First-principles data

Within PBE, Gd2NiAlO6 (P4/mmm) (at 4.5 GPa) (remark: doubtful) is found to have a total magnetic moment per atom of 1.4 μB per atom.